At the r²SCAN+rVV10 level, a free-standing (001) film of 6 cation layers cut from monoclinic (P21/c) HfO2 (at -3% biaxial strain, bare) (remark: not checked against measurements) shows a layer-averaged cation Bader charge (cation layer 1 from the surface, mean of top and bottom) of 2.58 e, a layer-averaged cation Bader charge (cation layer 2 from the surface, mean of top and bottom) of 2.64 e and a layer-averaged cation Bader charge (cation layer 3 from the surface, mean of top and bottom) of 2.64 e. According to r²SCAN+rVV10, a free-standing (001) slab of polar orthorhombic (Pca21) ZrO2 with 6 cation layers (polar axis c, 1×2 cell, with 3 × (OH⁻ added on the positive face and H⁺ added on the negative face) per 53 Å² cell) (remark: not checked against measurements) has an average Bader charge per cation in cation layer 1 from the P+ surface of 2.65 e, an average Bader charge per cation in cation layer 2 from the P+ surface of 2.68 e, an average Bader charge per cation in cation layer 3 from the P+ surface of 2.68 e, an average Bader charge per cation in cation layer 4 from the P+ surface of 2.67 e, an average Bader charge per cation in cation layer 5 from the P+ surface of 2.67 e and an average Bader charge per cation in cation layer 6 from the P+ surface of 2.64 e. At the r²SCAN+rVV10 level, a freestanding (-111)-oriented monoclinic Hf0.5Zr0.5O2 (P21/c) thin film with a thickness of 5 cation layers (Hf and Zr in alternate planes, with 3 NH3 taken up on each face per 44 Å² cell) (remark: not checked against measurements; sensitive to the arrangement of H) shows a mean QTAIM charge of the cations in cation plane 1 from the surface with the higher vacuum level of 2.65 e, a mean QTAIM charge of the cations in cation plane 2 from the surface with the higher vacuum level of 2.66 e, a mean QTAIM charge of the cations in cation plane 3 from the surface with the higher vacuum level of 2.67 e, a mean QTAIM charge of the cations in cation plane 4 from the surface with the higher vacuum level of 2.67 e and a mean QTAIM charge of the cations in cation plane 5 from the surface with the higher vacuum level of 2.65 e.